[DFT-PBEsol] silicon carbide (No. 44): calculated band-gap energy = 0.18 eV [experiment: SiC (phase not stated): band gap = 2.86 eV (298 K, one of two polymorphs)]
[DFT-PBEsol] Ba2SrWO6 (R-3): electron effective mass = 0.80 m₀
[SevenNet-l3i5 (machine-learned potential)] Pd3Ni3GeSi2 (P-6), at 4 GPa: atomic volume = 12.8 Å^3/atom
[DFT (LDA)] CoNi₄Pt₂Ru (No. 47): crystallographic density Dx = 13.92 g/cm3, average distance from each atom to its closest neighbor = 2.516 Å, unit-cell parameter a = 3.534 Å, b-axis lattice constant = 3.647 Å, lattice parameter c = 7.265 Å, avg. NN distance at the Ru site (12 neighbors) = 2.566 Å
[GW (G₀W₀@PBE)] Cu₂GaO₄Sc (No. 164): calculated band-gap energy = 1.96 eV
[DFT-PBE] NbO₈TiV₂ (No. 6), [010]–[100] shear strain: +2.25%: average distance from each atom to its closest neighbor = 1.861 Å
[DFT-PBE] AlGaInP₃ (No. 8), [010] axis strained uniaxially by -3% (remark: without LO-TO splitting): ω_max(Γ) = 421 1/cm
[optB88-vdW] ZrSnS2Se2, sheet, -1% uniaxial strain along a shortest lattice vector: vacuum work function = 6.06 eV
[DFT (LDA)] TiAl (P-6m2), -2% biaxial strain in the (0001) plane: atomic volume = 15.3 Å^3/atom
[DFT-PBEsol] HfN₄Nb₂Zr (No. 10), +1.6% (001) biaxial strain: unit-cell parameter a = 5.524 Å, b-axis lattice constant = 3.201 Å, lattice parameter c = 5.394 Å, crystallographic density Dx = 9.486 g/cm3, average distance from each atom to its closest neighbor = 2.229 Å, shortest center-to-vertex distance in the Hf coordination polyhedron = 2.220 Å
[SevenNet-0 (machine-learned potential)] F₅LiRb₄ (No. 166): lowest optical phonon frequency at Γ (imaginary shown as negative) = -248.9 1/cm
[MACE-MPA-0 (machine-learned potential)] GeO₈SnTi₂ (No. 47), [001] axis strained uniaxially by +0.8%: atomic volume = 11.0 Å^3/atom
[DFT-PBE] BaS₆SrZr₂ (No. 187): formation energy = -1.72 eV/atom
[PET-OMat-S (machine-learned potential)] MgSe₃Zn₂ (No. 44): atomic volume = 24.7 Å^3/atom
[RPBE] Sn4S3Se, sheet, +0.75% biaxial strain in its plane (remark: doubtful): electron affinity = 3.13 eV
[PBE+D3(BJ)] In3GaSe2S2 (P3m1): atomic volume = 26.5 Å^3/atom
[DFT-PBEsol] In₅IrLa (No. 123), -0.8% (001) biaxial strain: DOS within ~0.2 eV of EF = 0.324 states/eV per atom, strain energy Es = 1.403 meV atom⁻¹, ⟨σ∥⟩ (tension positive) = -1.184 GPa
[PET-OMat-S+D3(BJ) (machine-learned potential)] Cd3HgTe4 (P-43m), -1% biaxial strain in the (001) plane: strain energy Es = 0.569 meV atom⁻¹, ⟨σ∥⟩ (tension positive) = -0.284 GPa
[PBE+U] F₄FeKNa (No. 107), under 12 GPa: magnetic moment per atom = 0.00 μ_B/atom
[PW91] beta-copper aluminum oxide: electron effective mass = 0.61 m₀
[PET-OMAD-S (machine-learned potential)] GeN₈Si₃Sn₂ (No. 6): atomic volume = 12.6 Å^3/atom
[DFT-PBEsol] layered perovskite Sr2MoO4 (I4/mmm): crystallographic density Dx = 5.756 g/cm3, average distance from each atom to its closest neighbor = 2.120 Å, unit-cell parameter a = 3.880 Å, lattice parameter c = 12.85 Å, avg. NN distance at the Mo site (6 neighbors) = 1.993 Å [experiment: a = 3.92, c = 12.84 Å (K2MgF4 type)]
[DFT-PBE] Zr2MoRh3 (R-3m): formation energy = -0.54 eV/atom
[DFT-PBE] Al₃Nb₃Ru₂ (No. 25): crystallographic density Dx = 7.385 g/cm3, average distance from each atom to its closest neighbor = 2.668 Å, unit-cell parameter a = 3.311 Å, b-axis lattice constant = 4.359 Å, lattice parameter c = 8.753 Å, avg. NN distance at the Nb site (14 neighbors) = 2.933 Å